Pb5HgSe6 (C2/m) by GFN1-xTB (tight binding) => volume 25.5 Å³/atom
In2Al7 (P-31m) by WC => density of states within about 0.2 eV of the Fermi level 0.380 states/eV per atom
RuBi2 (Fm-3m) by LDA (VWN) => density of states within about 0.2 eV of the Fermi level 0.733 states/eV per atom, mean Fermi velocity 5.465 10⁵ m/s
Zn2SiO4-V (Imma), +3% biaxial strain in the (001) plane by HSE06 => longest distance from Si to its first shell of neighbours 1.718 Å, strain normal to the (001) plane -3.441 %
SnGeSi4N8 (Pm), +1% uniaxial strain along [100] by PBEsol (remark: doubtful) => hole mass (harmonic mean over directions) 1.401 m_e
Zr4Pt7Ge6 (Im-3m), at 2.5 GPa by PBEsol => volume 16.4 Å³/atom
Nb2MoN3 (I4/mmm) by PBEsol => density 8.692 g/cm³, mean distance to the nearest neighbour 2.144 Å, lattice constant a 3.079 Å, lattice constant c 13.05 Å, mean distance from the Mo site to its 6 nearest neighbours 2.181 Å
MgPd4Zn3 (P4/mmm) by r2SCAN => density of states within about 0.2 eV of the Fermi level 0.216 states/eV per atom, shear modulus (Hill average) 62.20 GPa, Young's modulus (Hill average) 163.1 GPa, elastic constant C11 213.2 GPa, elastic constant C12 103.9 GPa, elastic constant C13 122.1 GPa
TiNbPb2As2 (P4mm) by PET-OMAD-S (machine-learned potential) (remark: without LO-TO splitting) => top optical phonon 269 cm-1
NbCo4Ti5 (P4/mmm), at 6 GPa by OFR2 => density of states within about 0.2 eV of the Fermi level 0.749 states/eV per atom, spin polarisation near the Fermi level 36.23 %, largest spin moment on one atom 1.066 μB
CsMg2Hg2As3 (Pmmm) by vdW-DF (remark: doubtful: it includes the strain energy of another functional's geometry) => energy of formation -0.52 eV/atom
LuAlB2O6 (R-3), +2.4% biaxial strain in the (0001) plane by HSE06 => calculated band gap 7.55 eV
Sc5IrGa2 (I4/mmm), on the lattice of Ti5IrGa2 by MACE-MPA-0 (machine-learned potential) => shear modulus (Hill average) 38.56 GPa, Young's modulus (Hill average) 108.0 GPa, elastic constant C11 262.6 GPa, elastic constant C12 118.8 GPa, elastic constant C13 167.2 GPa, elastic constant C33 197.1 GPa
TeSe3O (P1), at 1 GPa by PBEsol => mean electron mass 0.60 m_e
Ga2TeS (P-3m1), P-3m1 order with 17% unlike pairs by rev-vdW-DF2 => volume 26.2 Å³/atom
Sr3TiSnO7 (I4mm) by PBEsol => volume 13.4 Å³/atom
AgCrP2S6 (P2/c), +2.4% uniaxial strain along [001], other dimensions held by r2SCAN+rVV10 (remark: not the ground state; doubtful) => mean electron mass 1.53 m_e
Pd8Sn2Bi (C2/m), +0.8% uniaxial strain along [100] by PET-OMAD-S (machine-learned potential) => volume 16.5 Å³/atom
Bi3O4Br (P4/mmm) by PBEsol => shear modulus (Hill average) 34.89 GPa, Young's modulus (Hill average) 89.29 GPa, elastic constant C11 148.2 GPa, elastic constant C12 83.58 GPa, elastic constant C13 32.70 GPa
Cu4AuIn (C2/m) by r2SCAN => density 11.10 g/cm³, mean distance to the nearest neighbour 2.588 Å, lattice constant a 9.072 Å, lattice constant b 3.472 Å, lattice constant c 5.664 Å, β of the conventional cell 108.3 °
MnCu5As (P4/mmm), at 10 GPa by r2SCAN => density of states within about 0.2 eV of the Fermi level 0.432 states/eV per atom, spin polarisation near the Fermi level -19.22 %, largest spin moment on one atom 3.978 μB
In4GaAlAs6 (Cm) by PET-MAD-S 1.6 (machine-learned potential) => energy of formation -0.41 eV/atom
ZnGa2O4 spinel, +0.8% uniaxial strain along [001] by r2SCAN => calculated band gap 3.15 eV
InGaBi2 (C2/m), +2.4% biaxial strain in the (001) plane by PBEsol => volume 27.7 Å³/atom